Task: estimate the RPBE//rev-vdW-DF2 result for the reaction IrCp(CO)2* + O* → Ir(CO)2* + cyclo[CH(O)CHCHCHCH]* on Ir(111) precovered with 5.0 O per nm² (1.61 nm² surface supercell) (remark: an adsorbate's ring lies on the surface, and has nearly left its metal; the barrier may be too low, as DFT didn't follow the whole path; DFT didn't follow the whole path).
Answer: activation barrier from the separately adsorbed reactants 1.09 eV

Task: estimate the r2SCAN+rVV10//rev-vdW-DF2 result for cyclo[C(CHCH3)CH(O)CHCHCH]_ad + O_ad → cyclo[C(CHCH2)CH(O)CHCHCH]_ad + OH_ad on the (100) surface of Rh (remark: the same calculation in rev-vdW-DF2 missed its lab check).
Answer: activation barrier from the separately adsorbed reactants 1.07 eV

Q: What does RPBE//rev-vdW-DF2 give for the reaction cyclo[C(CH(CH2)(CH3))CHCHC(CH3)CHCH]* + O* → cyclo[C(C(CH2)(CH3))CHCHC(CH3)CHCH]* + OH* on Ru(10-15) (remark: a lower path, on which other bonds change too, may exist)?
A: The activation barrier from the separately adsorbed reactants is 2.29 eV.

Task: estimate the rev-vdW-DF2 result for the reaction MoCl4* + Si* → MoCl3* + SiCl* on Mo/Si-terminated tetragonal MoSi2(110) (remark: this method missed its lab check).
Answer: activation barrier from the separately adsorbed reactants 1.18 eV

Task: estimate the r2SCAN+rVV10//rev-vdW-DF2 result for the reaction MoH2Cp2* + H* → MoHCp2* + H2* on Mo(111) (remark: the same calculation in rev-vdW-DF2 missed its lab check; an adsorbate's ring lies on the surface, and has nearly left its metal; the barrier may be far too high, as the path may not begin at the reactant's lowest pose).
Answer: activation barrier from the separately adsorbed reactants 3.16 eV

Task: estimate the RPBE//rev-vdW-DF2 result for the reaction Ni(tmeda)Cl2* + AlH(CH3)2* → Ni(tmeda)Cl* + AlH(CH3)2Cl* on Al-terminated Ni2Al3(10-11) (tmeda: tetramethylethylenediamine) (remark: a lower path, on which other bonds change too, may exist; a much lower path may exist).
Answer: activation barrier from the separately adsorbed reactants 0.99 eV

Task: estimate the r2SCAN+rVV10//rev-vdW-DF2 result for Al(CH3)3Br* + ZrBr3* → Al(CH3)2Br* + Zr(CH3)Br3* on the Al-terminated (110) surface of D0₂₃ ZrAl3 (remark: the same calculation in rev-vdW-DF2 missed its lab check; the saddle is only one stage's, and another may be higher; DFT didn't follow the whole path).
Answer: activation barrier from the separately adsorbed reactants 0.12 eV